Calculated properties

monoclinic Cd$_4$S$_3$O (Cm, #8) / PET-OMAD-S (machine-learned potential) / Debye temperature from elastic constants 207.3 K
rhombohedral Ag$_2$LaZn (R-3m, #166) / HSE06 / lowest ω$_{opt}$(Γ) (< 0 if imaginary) 20.64 1/cm
Ag2ZnIn (R3m) / PET-MAD-S 1.6 (machine-learned potential) / C$_{44}$ 11.86 GPa / Hill-averaged Poisson ratio 0.380 / longitudinal wave speed c$_L$ in a polycrystal 3.107 km/s / polycrystalline transverse sound velocity 1.366 km/s / Debye temperature from elastic constants 171.0 K
cubic AgGeSb (F-43m, #216) / PET-OMAD-S (machine-learned potential) (remark: without LO-TO splitting) / highest phonon wavenumber at q = 0 (without LO–TO splitting) 120 1/cm